DD-r2SCAN + one-dimensional multiphonon theory with HSE06 coupling run on β-Ga2O3 in C2/m, nearest-neighbor Vac_{O}–Ti_{Ga} pair, on the Ga site with 6 O neighbours at a mean 2.00 Å and the O site with 3 Ga neighbours at a mean 1.87 Å, net spin 0 μB at charge +1 and 1 μB at charge 0 (remark: the pair isn't bound at some charges; from an extrapolated curve; such values missed their lab check badly, and real capture can be far faster) finished: direct multiphonon electron capture cross-section at 300 K, charge state +1 = 1.3e-14 cm²
HSE run on Si vacancy with added 2 H near the interface of Si4O5N2 on Si(001), 1.0 Å into the Si from interface 1 (remark: one site in one model; its rebonding leaves an atom further out short of a bond; not checked against measurements) finished: total energy gain from adding 2 free H atoms, charge state +2 throughout = 5.68 eV
HSE run on defect complex of an oxygen vacancy and an added nitrogen atom near the a-ZrO2/a-Al2O3 heterointerface, 0.1 Å into the amorphous Al2O3 from interface 1 (remark: one site in one model; includes a wider rearrangement of the stack; a lower structure may be missing; not checked against measurements) finished: ΔE_pass relative to N2 molecules, E_F at mid-gap of a-ZrO2 (negative = exothermic) = 1.57 eV, ΔE of the reaction defect + NH3 → passivated defect + 3/2 H2 at E_F = midgap of amorphous ZrO2 (ΔE < 0 exothermic) = 2.68 eV
r²SCAN run on diamond (C), nearest-neighbor S_{C}–S_{C} pair, charge +1, C2h symmetry, atom: the other of the defect's two S, with 3 C and 1 S as neighbours finished: maximum eigenvalue of the atom's 3×3 on-site Hessian block (all other atoms frozen) = 87.8 eV/Å², second-largest eigenvalue of the single-atom Hessian (all other atoms frozen) = 34.5 eV/Å², on-site force constant along the softest direction (all other atoms fixed) = 32.8 eV/Å²
r2SCAN molecular dynamics run on clean TiN(100), one impact of a neutral 25 eV Ar atom, incident along the normal, aimed at a point 0.1 Å from the highest atom, which is N, on a line that passes 0.10 Å from N at the top and 0.10 Å from Ti 2.2 Å below the top, slab at 0 K, depths below the host's highest atom, negative above it (remark: one trajectory, not a mean) finished: E_kin,proj(t = 54.3 fs) = 2.83 eV, E_kin,proj(t = 70.4 fs) = 3.90 eV, E_kin,proj(t = 83.9 fs) = 4.29 eV, E_kin,proj(t = 97.6 fs) = 4.43 eV, E_kin,proj(t = 124 fs) = 4.44 eV, E_kin,proj(t = 138.6 fs) = 4.43 eV
PBEsol ΔSCF on r2SCAN+rVV10 geometries run on clean GaN(10-10) surface, O atom (bonded to C, and to Ga of the surface) of intact adsorbed HCOOH, coverage 1.01 per nm² (remark: not checked against measurements; at best metastable, as a reacted form is lower) finished: O 1s BE shift (reference: O attached to C in HCOOH vapor) = -3.42 eV
r²SCAN run on amorphous oxide with a metal composition of In:Ga:Zn = 4:1:1, O atom (neighbours In at 2.10 Å (which has 6 O), In at 2.13 Å (6 O), In at 2.18 Å (5 O), In at 2.39 Å (4 O); 3.07 Å from the defect) at an O vacancy (charge 0; the missing O was bonded to 4 In; nearest metals In at 1.9 Å, In at 2.2 Å, In at 2.3 Å, In at 2.7 Å and In at 3.9 Å) (remark: not checked against measurements; a learned potential made the glass; with the core hole its sign may differ) finished: initial-state ΔBE(O 1s) vs. the O mean in the defect-free film = -0.18 eV, ΔE_B(O 1s, initial state) with respect to the same site in the defect-free cell = -0.28 eV
LAK on r2SCAN geometries run on amorphous Ga-Zn oxide (Ga:Zn = 1:1), O atom (bonded to 2 Ga and 2 Zn; to 2 Ga and 1 Zn without the defect; 2.05 Å from the defect) at an O vacancy (charge +2; the missing O was bonded to 2 Ga and 1 Zn; nearest metals Ga at 1.7 Å, Ga at 2.0 Å, Zn at 2.3 Å, Ga at 2.6 Å and Ga at 2.7 Å) (remark: such values missed their lab check; a learned potential made the glass) finished: C_Q(¹⁷O) = -2.66 MHz
r2SCAN ΔSCF on r2SCAN+rVV10 geometries run on AlN(10-10) surface with every topmost Al capped by one NH2 and every topmost N by one H, Cl atom (bonded to B; accepting an H bond from N; one of 2 alike) of intact adsorbed BCl3, coverage 1.08 per nm² (remark: its lab check passed, but had no case like this) finished: Cl 2p3/2 binding energy (referenced to the vacuum level of the adsorbate-free surface, calibrated to one measured line) = 203.39 eV
r2SCAN+rVV10//rev-vdW-DF2 run on N-precovered (7.2 atoms/nm²) Si termination of tetragonal WSi2(112) with one Cl adatom added, 1.24 nm² cell (remark: the same calculation in rev-vdW-DF2 missed its lab check on clean surfaces; the surface itself rearranges) finished: binding energy to the surface (negative if bound) = -3.95 eV, change in adsorption energy relative to the clean surface (positive = weaker binding) = -0.02 eV
LAK on r2SCAN geometries run on amorphous oxide with a metal composition of In:Ga:Zn = 1:1:2, 90 O atoms, defect-free, quenched sample 7 (remark: such values missed their lab check; a learned potential made the glass) finished: mean abs(C_Q) of O-17 over all sites = 3.31 MHz, mean absolute ¹⁷O quadrupolar coupling constant C_Q over the 40 sites coordinated by 3 metal atoms = 4.48 MHz, mean absolute ¹⁷O quadrupolar coupling constant C_Q over the 49 sites coordinated by 4 metal atoms = 2.34 MHz
r²SCAN run on indium gallium oxide (amorphous, 1 In per 2 Ga), In atom (bonded to 6 O; to 5 O without the defect; 2.85 Å from the defect) at interstitial H (charge -1; as a hydroxyl; nearest metals Ga at 2.5 Å, Ga at 2.6 Å, In at 2.8 Å, In at 3.0 Å and In at 3.1 Å) (remark: not checked against measurements; a learned potential made the glass; metals trap two of the electrons, and in HSE06 such forms are almost never as stable as charge +1; includes a lasting rearrangement of the glass; without the cell's charged background, about 0.2 eV higher per unit of positive charge; with the core hole its sign may differ) finished: initial-state ΔBE(In 1s) vs. the In mean in the defect-free film = 0.27 eV, ΔE_B(In 1s, initial state) with respect to the same site in the defect-free cell = 0.05 eV
HSE06 ΔSCF on r2SCAN+rVV10 geometries run on hydroxylated wurtzite ZnO(0001), with 5.6 bridging OH per nm², surface O atom (bonded to H and 2 Zn; donating an H bond to O; 0.2 Å above the adsorbate-free surface's top heavy atom) beside the adsorbed product of the step O-ZnEt* + H2O2 → O-Zn(OEt)* + H2O (earlier: ZnEt2 binds at O-H and loses Et as C2H6), coverage 0.92 per nm² (remark: its lab check passed, but had no case like this; the slab has an unscreened polarization field; the slab's own field lowers the top's lines by roughly 0.2 eV against the substrate's; the product may have lower forms) finished: O 1s binding energy (referenced to the vacuum level of the adsorbate-free surface, calibrated to one measured line) = 533.19 eV, O 1s binding energy shift relative to the substrate peak = 0.08 eV
HSE06 on r2SCAN geometries run on gallium zinc oxide (amorphous, 1 Ga per 5 Zn), O atom (bonded to 4 Zn; 3.58 Å from the defect) at interstitial H (charge -1; as a hydroxyl; nearest metals Zn at 2.4 Å, Zn at 2.5 Å, Zn at 2.5 Å, Zn at 2.6 Å and Ga at 2.8 Å) (remark: such values missed their lab check; a learned potential made the glass; metals trap two of the electrons, and in HSE06 such forms are almost never as stable as charge +1; includes a lasting rearrangement of the glass) finished: C_Q(¹⁷O) = -2.34 MHz
HSE06 on r2SCAN geometries run on GaAs in F-43m, Ga-site B in the core of the 30° Ga-core Shockley partial, Burgers vector 1/6⟨112⟩, line along ⟨110⟩, glide plane (111), core structure: glide set, with its core atoms paired along the line, one defect per 16.0 Å of line (remark: the same calculation in r2SCAN missed its lab check in Si) finished: defect–dislocation binding energy at E_F = E_V + 0.42 eV, positive for attraction = 0.38 eV, defect–dislocation binding energy at E_F = E_V + 1.27 eV, positive for attraction = 0.38 eV
GGA-PBEsol run on hydroxylated monoclinic HfO2(-111), with 2.3 terminal OH and 2.3 bridging OH per nm², band of the O-H stretch of hydrogen-bonded OH bonded to Hf and In (one mode per cell) at the reacting site after the step O-H* + InMe3 → O-InMe2* + CH4, 1.3 nm² cell (remark: not checked against measurements; another conformer than in r2SCAN+rVV10; noisy force constants; the product may have lower forms) finished: infrared intensity per cell for polarization perpendicular to the surface = 0.6 km/mol
PBEsol on r2SCAN+rVV10 geometries run on a free-standing (001) film of 6 cation layers cut from θ (C2/m) Al2O3, indexed on a 11.8 × 2.9 × 5.6 Å cell, 2×1 cell, with 2 H2O taken up on each face per 34 Å² cell (remark: the same calculation in r2SCAN+rVV10 missed its lab check) finished: binding energy per adsorbed H2O relative to the pristine film (negative for favorable binding) = -2.311 eV
r²SCAN run on HfC in Fm-3m, added Ir atom, having taken the site of one C, which it pushed off finished: q_Bader(Ir) = -1.33 e, local magnetic moment on Ir = 0 Bohr magnetons, relaxation volume = 23.3 Å³, shortest Ir-C interatomic distance = 2.06 angstrom, shortest Ir-Hf interatomic distance = 2.53 angstrom
r2SCAN-D4/SMD//B3LYP-D4 with 12 explicit outer waters run on [Al(C2H4NO2)(H2O)4]²⁺(aq) ⇌ [Al(C2H4NO2)(OH)(H2O)3]⁺(aq) + H⁺(aq), ligand, in any protonation state: glycinate (remark: the same calculation in ωB97M-V/SMD missed its lab check; the method's mean absolute error on like measurements is 2.6 log units) finished: −log₁₀ K_a (T = 25 °C) = 2.3
r2SCAN on r2SCAN+rVV10 geometries run on bare Al(111) surface, surface Al atom (bonded to 8 Al, and to F of the adsorbate; 0.4 Å above the adsorbate-free surface's top heavy atom) beside reacted NF3 (split into N (on Al) and 3 × F (on Al)), coverage 0.91 per nm² (remark: other products may be lower) finished: net Bader charge of the aluminum atom in the ground state = 0.39 e, Al Bader charge (core-hole state, incl. hole charge) = -0.76 e
RPBE//r2SCAN+rVV10 run on α-cristobalite SiO2(101) surface with 4.9 single silanol groups/nm², reaction B-O-H* + AlMe3 → B-O-AlMe2* + CH4 (next cycle's ligand exchange; following O-H* + BCl3 → O-BCl2* + HCl and then O-BCl2* + H2O → O-BCl(OH)* + HCl and then O-BCl(OH)* + H2O → O-B(OH)2* + HCl; the grafted B is bonded to one O of the surface), 1.63 nm² cell (remark: not checked against measurements) finished: binding energy of the reactant to the surface (negative if bound) = -0.17 eV
r2SCAN + transition-state theory with a kT/h prefactor run on Si dangling bond with two Si and one O back bonds near the Si(001)/HfO2 interface, 0.4 Å into the Si from interface 1, the upper (001) face of Si against HfO2, total charge 0, reaction: Si-H + NH3 → Si-NH2 + H2 (remark: one path at one site in one model; the products have a lower arrangement; not checked against measurements) finished: log10 of the ZPE-corrected reverse rate constant in s⁻¹ at 125 °C = -7.6, log10 of the ZPE-corrected reverse rate constant in s⁻¹ at 400 °C = 1.0
r²SCAN run on Ni3Si in Pm-3m, La_{Si} center (remark: not checked against measurements) finished: solution energy of La relative to bulk La and bulk Si = 3.46 eV
r2SCAN+rVV10 run on bare Ru(10-10) following nitrogen adsorption, 2.2 × 10¹⁴ cm⁻² N added, removal of one surface atom as Ru(g), 0.92 nm² cell (remark: not checked against measurements; an upper bound; r2SCAN+rVV10's magnetism here may be an artefact) finished: lowest removal energy found among the sites, with any ligands supplied by the surface = 8.00 eV